Computed values

Formula	Space group	Method	Result
tetragonal Na₂MgP	P4/nmm	DFT (r2SCAN)	density ρ 1.67 g/cm3; energy relative to competing phases 28 meV atom⁻¹; DOS(E_F) 0.15 per eV per atom
monoclinic As₂P₂S₄	C2/c	DFT (r2SCAN)	density ρ 2.68 g/cm3; cohesive energy E_c 3.21 eV atom⁻¹